DFT results

Formula  Symmetry  System  Method  Remark  Result
step H2O* + I* → HI* + OH* on Mo3Si(110) with Si termination  -  -  r2SCAN+rVV10//rev-vdW-DF2  not checked against measurements  reaction energy (each species adsorbed separately) 0.77 eV
one Co atom on a free-standing 1H-MoSe2 sheet with a MoSe3 vacancy complex cut from the top side, three Se neighbours of the missing Mo being absent  -  as adsorbed, incident from above  r2SCAN+rVV10  this method missed its lab check  height above the sheet's mid-plane 0.26 Å
CNC(CH3)NC* → CNC(CH2)NC* + H* on Ru(0001)  -  -  RPBE//rev-vdW-DF2  not checked against measurements  reaction energy (each species adsorbed separately) 0.69 eV
polar orthorhombic (Pca21) ZrO2 with Gd on 6.25% of the cation sites, Si on 3.12% of the cation sites and compensating vacancies on 1.56% of the O sites  -  stress-free, one quasi-random Zr29Gd2SiO63 cell, single domain, axis 1 the long one and 3 along the polarization as counted from fluorite  PBEsol  not checked against measurements  piezoelectric constant e31 -0.33 C/m²; piezoelectric constant e32 -1.07 C/m²; piezoelectric constant e15 0.14 C/m²; piezoelectric constant e24 0.92 C/m²
an extra H atom in amorphous Ta36Si14N50  -  in one cell, at the highest saddle of the easiest endless path, with nearby atoms N 1.24, N 1.44, Ta 2.02 Å away  r2SCAN  a learned potential made the glass  imaginary vibrational frequency of H in the fixed host (lowest of three modes) 1255 cm⁻¹; vibrational frequency of H in the fixed host (middle of three modes) 1018 cm⁻¹; vibrational frequency of H in the fixed host (highest of three modes) 1514 cm⁻¹
gaseous SiH3OH  -  at 10 Pa with 100 Pa N2 as the bath gas  unimolecular rate theory on r2SCAN-D4//PBE0-D3(BJ)  the same calculation in ωB97M-V missed its lab check on main-group rates  log10 of the total one-step unimolecular decomposition rate in s⁻¹ (100 °C) -22.0; log10 of the total one-step unimolecular decomposition rate in s⁻¹ (200 °C) -14.5; log10 of the total one-step unimolecular decomposition rate in s⁻¹ (300 °C) -9.7; log10 of the total one-step unimolecular decomposition rate in s⁻¹ (400 °C) -6.3; temperature at which the total one-step unimolecular decomposition rate reaches 0.01 s⁻¹ 595 °C
IrF2(OH) + F⁻ channel of DEA to gaseous IrF3(OH)  -  -  B2GP-PLYP-D3(BJ)//ωB97X-D3(BJ)  not checked against measurements  thermochemical threshold energy at 0 K 0.34 eV
polar orthorhombic HfO2 (space group 29) with cation-site Ba at 3.12% and compensating O vacancies on 1.56% of the O sublattice  -  zero stress, single Hf31BaO63 SQS, homogeneous polarization switching via the tetragonal phase  r2SCAN+rVV10  not checked against measurements  switching barrier 85.6 meV per formula unit; energy of the reversed state relative to the start, with the dopants left in place 53.6 meV per formula unit; spontaneous polarization (half the charge switched along c) 48.6 μC/cm²
ring opening of adsorbed cyclo[CCCHCHCH] to adsorbed CHCHCHCC on the Si-terminated (011) surface of PtSi (lattice parameters b < a < c)  -  -  harmonic transition-state theory on optB88-vdW//rev-vdW-DF2  the same calculation in rev-vdW-DF2 missed its lab check on barriers; the surface itself rearranges  log10 of the backward rate constant in s⁻¹ (300 °C) -0.9
a-InGaZnO (In:Ga:Zn = 4:1:1)  -  O atom (bonded to 2 In, 1 Ga and 1 Zn; 2.96 Å from the defect) at an O vacancy holding one H (charge -1; as H on metal; the missing O was bonded to 2 In, 1 Ga and 1 Zn; nearest metals Zn at 1.8 Å, In at 1.8 Å, Zn at 2.5 Å, In at 2.7 Å and In at 3.5 Å)  LAK on r2SCAN geometries  such values missed their lab check; a learned potential made the glass; it may ionize in a larger cell; metals trap two of the electrons, and in HSE06 such forms are almost never as stable as charge +1  quadrupole coupling C_Q of ¹⁷O 2.35 MHz
a-InGaZnO (In:Ga:Zn = 5:1:6)  -  O atom (of a hydroxyl; neighbours Zn at 2.05 Å (which has 4 O), In at 2.10 Å (6 O), In at 2.54 Å (6 O); H at 0.971 Å; 0.97 Å from the defect) at interstitial H (charge +1; as a hydroxyl; nearest metals Zn at 2.2 Å, Zn at 2.5 Å, In at 2.6 Å, In at 2.7 Å and Ga at 2.9 Å), spectral broadening 1 eV, measured ZnO peak used as the energy calibration standard  LAK with a full core hole on r2SCAN geometries  not checked against measurements; a learned potential made the glass  peak cross-section of the O K-edge absorption (1st of 2 peaks) 1.63 Mb; peak cross-section of the O K-edge absorption (2nd of 2 peaks) 0.91 Mb
ferroelectric LiTaO3  R3c  Cu on Li's site  HSE06  less sure for a partly filled d or f shell; the host's gap is unsure; this method missed its lab check  transition level above valence band (+2/+1) 1.46 eV; transition level below conduction band (+2/+1) 4.02 eV; transition level above valence band (+1/0) 3.10 eV; transition level below conduction band (+1/0) 2.39 eV
clean Cu(111)  -  reaction Ru(EtCp)2 → Ru(EtCp)* + EtCp* (Ru(EtCp)2 = bis(ethylcyclopentadienyl)ruthenium) at a full inhibitor layer of butanethiol (bound by BuSH → C4H9S* + ½ H2; 6.1 per nm²), slab cell with a surface area of 1.48 nm²  optB88-vdW//r2SCAN+rVV10  not checked against measurements; a surface atom is drawn up, over an unknown barrier; from a constrained structure, not a true saddle; its electronic state is in doubt  transition-state energy (relative to the separated reactants) 3.76 eV; activation barrier (from the adsorbed state) 4.40 eV; shift of the transition-state energy by the inhibitor (inhibited less uninhibited surface, each at its best site) 3.98 eV
gas-phase DEA pathway from TaF5(AsH3) to F plus a TaF4(AsH3)⁻ ion consisting of weakly bound subunits  -  -  ωB97M-V//ωB97X-D3(BJ)  not checked against measurements  thermochemical threshold energy at 0 K 4.29 eV
amorphous In2O3  -  O atom (bonded to 3 In; 3.12 Å from the defect) at an O vacancy (charge 0; the missing O was bonded to 3 In; nearest metals In at 1.9 Å, In at 2.4 Å, In at 3.1 Å, In at 3.7 Å and In at 3.8 Å)  r2SCAN  such values missed their lab check; a learned potential made the glass; the structure isn't a minimum in HSE06; it may ionize in a larger cell; includes a lasting rearrangement of the glass  quadrupole coupling C_Q of ¹⁷O 4.36 MHz; field-gradient asymmetry η 0.42
Al2O3/4H-SiC(0001)  -  O atom (bonded to 3 Al at 1.77 to 1.83 Å; 4.8 Å into the amorphous Al2O3 from the interface at the C face (000-1) of 4H-SiC) in a stack  r2SCAN ΔSCF on HSE06 geometries  atoms' shifts narrowly missed their lab check; one small model of the interface  core-level O 1s binding-energy shift (relative to the mean line inside the amorphous Al2O3) 0.67 eV